r²SCAN predicts that NiAs-type VTe has an energy of formation of -0.6 eV/atom.
r2SCAN+rVV10 gives hexagonal CsMgI₃ (P6₃/mmc) an energy of formation of -1.5 eV/atom.
r²SCAN predicts that rhombohedral ZnSc₈Ti₉N₁₈ (R3m) has an energy of formation of -1.9 eV/atom.
r²SCAN predicts that Ac2Ge2O7 (P21/c) has an energy of formation of -2.8 eV/atom.